Calculated properties

crystal  space group  system  theory  remark  result  lab value
BST 50/50  Cm, #8  +4.5% biaxial strain in the (001) plane  PBEsol  without LO-TO splitting  highest zone-center phonon frequency 745 cm-1  -
SnNi2Ru  Fm-3m, #225  -  WC  -  density of states within about 0.2 eV of the Fermi level 1.326 states/eV per atom; mean Fermi velocity 1.534 10⁵ m/s  -
TiZrNb2O8  P-42m, #111  -  PBE  -  volume 10.8 Å³/atom  -
Co2PtNiSi4  Pm  at 3 GPa  PBEsol  -  longest distance from Si to its first shell of neighbours 2.688 Å; change in volume -1.442 %  -
TiZrP2Br2  -  2D sheet  PBE  doubtful  density of states within about 0.2 eV of the Fermi level 0.337 states/eV per atom  -
indium(II) sulfide  C2/m, #12  +1% biaxial strain in the (001) plane, other dimensions held  r²SCAN0  -  calculated band gap 2.26 eV  unstrained InS (β, orthorhombic, Pnnm): band gap = 2.07 eV (indirect)
AlMnLu2O6  P4/mmm, #123  -  LDA  doubtful  net magnetic moment 0.21 μB/atom  -
W2GeSiTe8  Pmmm, #47  -  PBEsol  -  density of states within about 0.4 eV of the Fermi level 0.849 states/eV per atom  -
Na6Cl5I  Cmmm  -  PBEsol  -  calculated smallest direct gap 4.449 eV  -
In2NSb  P3m1, #156  -  revPBE  -  density of states within about 0.2 eV of the Fermi level 0.374 states/eV per atom; mean Fermi velocity 4.854 10⁵ m/s  -
V2TiHfO8  Imm2, #44  -  HSE06  -  net magnetic moment 0.17 μB/atom  -
phenacite-type trigermanium tetranitride  -  -  PBE0+D3(BJ)  -  calculated band gap 4.04 eV  -
Ag5Ir5YNa  Cmm2, #35  at 6 GPa  r²SCAN+SOC  -  density of states within about 0.4 eV of the Fermi level 0.573 states/eV per atom  -
NbTa3C4  C2/m, #12  +1% biaxial strain in the (001) plane  PBEsol  -  volume 11.1 Å³/atom  -
Zr3BaO6  P4/mmm, #123  -  PBEsol  -  density 6.051 g/cm³; mean distance to the nearest neighbour 2.199 Å; lattice constant a 4.122 Å; lattice constant c 8.186 Å; mean distance from the Zr site to its first shell of neighbours 2.435 Å  -
TiHf2N3  P-3m1, #164  -1.5% biaxial strain in the (0001) plane  PBEsol  -  density of states within about 0.2 eV of the Fermi level 0.329 states/eV per atom; energy relative to the unstrained cell 7.592 meV/atom; mean in-plane stress, positive in tension -7.432 GPa  -
Al4PAs2Sb  R3m, #160  +1% uniaxial strain along [0001]  PBEsol  -  calculated band gap 0.30 eV  -
SnGe2Te3  P-3m1, #164  +4.5% uniaxial strain along [11-20]  PBEsol  -  volume 28.0 Å³/atom  -
Ga3ScO6  Cm  -3.6% biaxial strain in the (001) plane  PBE  -  volume 11.1 Å³/atom  -
AlMn2Ta  Fm-3m, #225  -  PBEsol  without LO-TO splitting  highest zone-center phonon frequency 348 cm-1  -
SnInAu2  P4/mmm, #123  -  PBEsol  doubtful  density of states within about 0.2 eV of the Fermi level 0.338 states/eV per atom  -
Mo3SnS4Se4  Pmm2  -1.5% biaxial strain in the (010) plane  LDA  -  density of states within about 0.4 eV of the Fermi level 0.242 states/eV per atom  -
Ru5GeSi2  P2/m  -  MACE-MPA-0 (machine-learned potential)  -  volume 13.4 Å³/atom  -
WTe2  -  sheet  LAK  -  electron affinity 3.61 eV  -